## AlN (wurtzite), Mg content 8.33% and Ti content 8.33% of cation sites, (0001) growth plane, -1% biaxial strain, disorder represented by a single quasi-random Al₄₀Mg₄Ti₄N₄₈ supercell
r²SCAN+rVV10 results
mean interatomic distance from Mg to its bonded neighbors: 2.030 angstrom

## anatase TiO₂ supercell of 12 formula units with 2 Mg and 4 Sb substituting for Ti, lowest-energy configuration found, relaxed to zero stress, space group P1̄
r²SCAN+rVV10 results
remark: not checked against measurements
⟨Mg–X⟩ bond length: 2.049 angstrom
effective CN of Mg atoms: 5.9
⟨Ti–X⟩ bond length: 1.947 angstrom
effective CN of Ti atoms: 5.7
⟨Sb–X⟩ bond length: 1.972 angstrom
effective CN of Sb atoms: 6